cubic Ta2CrRu (No. 225), neutral vacant Cr site, 32-atom cell, chemical potentials of the pure elements / MS-PBEl (remark: doubtful: it includes the strain energy of another functional's geometry) / formation energy E_f: 1.91 eV
trigonal Mg3Y3PdCuAl (No. 143), neutral Al on the Y site, 27-atom cell, chemical potentials of the pure elements / GGA-PBEsol / formation energy E_f: 0.92 eV
tetragonal HfTiInAl (No. 99), neutral vacant Al site, 32-atom cell, chemical potentials of the pure elements / GGA-PBEsol / formation energy E_f: 3.12 eV
tetragonal Pd5AuAs (No. 123), neutral vacant Au site, 28-atom cell, chemical potentials of the pure elements / PET-OMAD-S (machine-learned potential) / formation energy E_f: 1.90 eV
CoPSe (P213), neutral Co-on-Se antisite, 48-atom cell, from the pure elements / r2SCAN+rVV10 / formation energy E_f: 3.60 eV
In7PAs4Sb2 (R3m), neutral As-on-In antisite (site 3 of 7), 42-atom cell, from the pure elements / BEEF-vdW (remark: doubtful: it includes the strain energy of another functional's geometry) / formation energy E_f: 0.95 eV
NbFeRh6 (P4/mmm), neutral Fe-on-Nb antisite, 32-atom cell, from the pure elements / r²SCAN / formation energy E_f: 2.06 eV
Mo2Zn9Al3 (P-3m1), neutral Zn vacancy (next to 2 Mo and 8 Zn), 42-atom cell, from the pure elements / PET-OMat-S (machine-learned potential) / formation energy E_f: 1.03 eV